{"compound": "HCOOH* → HCOO* + H* on Ru(10-15) precovered with 2.2 tmm nm⁻²", "system": "1.35 nm² cell, tmm: trimethylenemethane", "method": "rev-vdW-DF2", "remark": "the layer has a lower arrangement that the search missed; the barrier may be too high, as the path starts above the reactants' lowest state; counts from the reactant's rearranged layer; the top may be too high, as its layer is in a higher form than the reactant's; the search may have missed a lower arrangement of the layer", "O-H bond length in the transition state (breaking bond) [Å]": 1.31, "rigid-slab imaginary frequency at the first-order saddle point, given as a positive number [cm-1]": 1208, "q_ads(TS), net Bader charge [e]": -0.37, "ZPE correction to Ea,fwd [eV]": -0.19}